Computed values

Crystal; Space group; Method; Remark; Mixing energy relative to AgCNS and AgCNTe in the Pnnm structure [meV atom⁻¹]
ordered AgCNTe₀.₇₅S₀.₂₅; Pm; HSE06 hybrid DFT; doubtful: it includes the strain energy of another functional's geometry; 5.997